DFT results

formula, space group, system, theory, remark, result
quartz (SiO2), P3_221, "pair made of Zr substituting for Si and interstitial F, charge -1, atom: F with 1 Zr at 2.01 Å and 3 O at 2.49 to 2.56 Å, part of the defect", r²SCAN ΔSCF, "such values missed their lab check, which had only other elements", F 1s binding energy minus that of fluorine substituting for oxygen in charge state +1 -7.75 eV; initial-state F 1s binding-energy shift with respect to the F_O defect with charge +1 -7.02 eV; core-hole screening contribution to the F 1s binding-energy shift with respect to substitutional F_O with charge +1 -0.73 eV
"TaN(100) (cubic, clean, distorted)", -, "F atom (bonded to Ta of the surface; one of 2 alike) of reacted octafluorocyclobutane (split into C4F6 (on Ta) and 2 × F (on Ta)), adsorption density 0.65 nm⁻²", RPBE ΔSCF on r²SCAN+rVV10 geometries, "not checked against measurements; the thin slab distorts; the surface is metastable, as it has a lower form; the slab is probably too thin, so it may be 0.4 eV off; other products may be lower", "F 1s BE shift (after adding the work function of the surface without adsorbates, reference: F attached to C in C4F8 vapor) -6.98 eV"
clean α-Al2O3(0001), -, "F atom (bonded to C; F-C 1.38 Å; one of 2 alike) of intact adsorbed hexafluorobutadiene, adsorption density 0.73 nm⁻²", r²SCAN ΔSCF on r²SCAN+rVV10 geometries, not checked against measurements, "F 1s core-level shift relative to F bonded to C in gas-phase C4F6 (heavy-atom neighbor at 1.31 Å) -3.68 eV; initial-state part of the F 1s shift (relative to F bonded to C in gaseous C4F6, 1.31 Å from its heavy neighbour) -2.68 eV; final-state (screening) part of the F 1s shift (relative to F bonded to C in gaseous C4F6, 1.31 Å from its heavy neighbour) -1.00 eV"
Cl-covered Si(100)-p(2×1) with all dimers doubly occupied (one Cl per dimer Si), -, "F atom (bonded to Si of the surface; F-surface Si 1.64 Å) of reacted F2 (split into 2 × F (on Si)), adsorption density 0.85 nm⁻²", HSE06 ΔSCF on r²SCAN+rVV10 geometries, not checked against measurements; other products may be lower, chemical shift ΔEb of the fluorine 1s binding energy relative to fluorine bonded to fluorine in F2 vapour -5.00 eV
"O-covered Mo(110) (0.50 ML, threefold sites, 2×1)", -, "F atom (bonded to B, and to Mo of the surface) of intact adsorbed BF3, adsorption density 0.89 nm⁻²", RPBE ΔSCF on r²SCAN+rVV10 geometries, not checked against measurements, "F 1s BE shift (after adding the work function of the surface without adsorbates, reference: F attached to B in BF3 vapor) -4.33 eV"
bare Ir(111), -, "F atom (bonded to Ti; one of 2 alike) of intact adsorbed TiF4, coverage 0.98 per nm²", PBEsol ΔSCF on r²SCAN+rVV10 geometries, not checked against measurements, "F 1s BE shift (after adding the work function of the surface without adsorbates, reference: F attached to Ti in TiF4 vapor) -3.84 eV"
bare monoclinic HfO2(-111), -, "F atom (bonded to C, and to Hf of the surface; one of 2 alike) of intact adsorbed octafluorocyclobutane, coverage 0.76 per nm²", PBEsol ΔSCF on r²SCAN+rVV10 geometries, not checked against measurements, ΔEB(F 1s) relative to C-bonded F in C4F8 gas -0.60 eV
4H-SiC, P6_3mc, "pair made of F substituting for C and P substituting for Si, 4H polytype, charge +2, on the C site with 4 Si at 1.89 Å and the Si site with 4 C at 1.89 to 1.90 Å, atom: F with 2 Si at 1.83 to 1.84 Å, part of the defect", HSE06 ΔSCF on r²SCAN geometries, "such values missed their lab check, which had only other elements", F 1s binding energy minus that of fluorine substituting for carbon in charge state +1 0.37 eV
clean m-ZrO2(-111), -, "F atom (in F3Si; bonded to Si, and to Zr of the surface) of reacted SiF4 (split into F3Si (on O and Zr) and F (on Zr)), adsorption density 0.75 nm⁻²", PBEsol ΔSCF on r²SCAN+rVV10 geometries, not checked against measurements; other products may be lower, ΔEB(F 1s) relative to Si-bonded F in SiF4 gas -1.80 eV
β-Si3N4(0001) surface with 6.0 NH2 and 6.0 NH groups per nm², -, "F atom (bonded to Si; one of 2 alike) of intact adsorbed SiF2, adsorption density 0.67 nm⁻²", r²SCAN ΔSCF on r²SCAN+rVV10 geometries, "not checked against measurements; at best metastable, as a reacted form is lower", ΔEB(F 1s) relative to Si-bonded F in SiF2 gas -3.93 eV; initial-state F 1s chemical shift referenced to Si-bonded F in the free SiF2 molecule -2.65 eV; final-state component ΔE_final of the F 1s shift from F bonded to Si in SiF2 gas -1.28 eV
"Ru(0001)-p(2×2)-O (θ = 1/4, hcp sites)", -, "F atom (in CF; bonded to C) of reacted CF2 (split into CF (on Ru) and F (on Ru)), adsorption density 0.99 nm⁻²", PBEsol ΔSCF on r²SCAN+rVV10 geometries, not checked against measurements; other products may be lower, "F 1s BE shift (after adding the work function of the surface without adsorbates, reference: F attached to C in CF2 vapor) -4.39 eV"
zinc blende Si0.5Ge0.5, F-43m, "pair made of P substituting for Si and interstitial F, an ordered alloy, charge 0, atom: F with 1 Si at 1.84 Å, part of the defect", r²SCAN ΔSCF, "such values missed their lab check, which had only other elements; one k-point can split like atoms by about 0.3 eV", "ΔEB(F 1s) relative to F_i (q = -1) 0.33 eV; initial-state component of the F 1s XPS chemical shift, referenced to the fluorine interstitial in the -1 charge state 0.31 eV; final-state component of the F 1s CLS (vs. F_i with q = -1) 0.02 eV"